1. KClF6 (space group R-3m), +1.6% biaxial strain in the (11-20) plane: PET-MAD-S 1.6 (machine-learned potential) energy relative to the unstrained cell 0.953 meV/atom, mean in-plane stress, positive in tension 0.618 GPa
2. orthorhombic NaP₃O₄Br₂ (space group No. 38): MACE-MPA-0 (machine-learned potential) lowest optical phonon at the zone centre (negative if imaginary) -391.4 cm⁻¹
3. orthorhombic FeCo₃ (space group No. 59): r2SCAN net magnetic moment 1.15 μB/atom
4. trigonal TlNiAlF₆ (space group No. 149), +2.4% (0001) biaxial strain: MACE-MPA-0 (machine-learned potential) volume 16.6 Å³/atom
5. Sr2SnS3 (space group C2/c): B3LYP computed band gap 3.05 eV
6. trigonal Cs₂YScO₄ (space group No. 164): DD-PBE0 computed smallest direct gap 4.924 eV
7. Sr2YVO6 (space group P21/c), at 8 GPa: r2SCAN (remark: doubtful) mean electron effective mass 1.04 m_e
8. trigonal Mg₂In₂Se₃Te₂ (space group No. 164): SOGGA11-X computed smallest direct gap 3.885 eV